First-principles data

Within r2SCAN, the (121) surface of Mg7SiN6 [Ibam] is found to have a specific surface energy of 1.6 J/m^2.
The (10-11) surface of LiCr(SeO3)2 [P3] was studied in r2SCAN+U (remark: may be polar), where its specific surface energy equals 0.7 J/m^2.
a (01-11)-oriented ordered ScSe0.75S0.25 surface [P-3m1, no. 164] was studied in r2SCAN, where its specific surface energy equals 0.9 J/m^2.
Within r2SCAN, the (010) surface of Al5RhTe3O18 [Cmm2] is found to have a specific surface energy of 1.6 J/m^2.
Within r2SCAN+rVV10, the (01-11) surface of Zn3SbTe2 [P3m1] is found to have a specific surface energy of 0.4 J/m^2.
a (105)-oriented Ag2ZnTiSe4 surface [I-42m, no. 121] was studied in r2SCAN, where its specific surface energy equals 0.4 J/m^2.
a (10-11)-oriented HgInPb3Bi surface [P-6, no. 174] was studied in LDA, where its specific surface energy equals 0.5 J/m^2.
Within r2SCAN, the (111) surface of LaNiC2 [Amm2] (no spin) is found to have a specific surface energy of 1.2 J/m^2.
a (113)-oriented CaSmFeO4 surface [Aem2, no. 39] was studied in r2SCAN+U, where its specific surface energy equals 1.2 J/m^2.
The (121) surface of Dy4MgAl3B16 [Pmm2] was studied in r2SCAN, where its specific surface energy equals 2.2 J/m^2.
a (011)-oriented Hg2GeSe4 surface [Fddd, no. 70] was studied in r2SCAN+rVV10 (remark: perhaps lowered by a distortion), where its specific surface energy equals 0.2 J/m^2.
As measured, GaP (F-43m) has a surface energy of 1.5 J/m² (single crystal, (110) face, indentation bend fracture). Within r2SCAN, the (11-21) surface of GaP [P63/mmc] is found to have a specific surface energy of 0.1 J/m^2.
The (110) surface of RuTeSe [P213] was studied in r2SCAN+rVV10, where its specific surface energy equals 1.5 J/m^2.
a (0001)-oriented NaYZn2Te4 surface [P-3m1, no. 164] was studied in r2SCAN+rVV10, where its specific surface energy equals 0.5 J/m^2.
The (010) surface of NaCa2PbSe3Br [Pmmm] was studied in r2SCAN, where its specific surface energy equals 0.3 J/m^2.
The (001) surface of BaTi2O5 [Cmcm] was studied in r2SCAN (remark: perhaps lowered by a distortion), where its specific surface energy equals 0.4 J/m^2.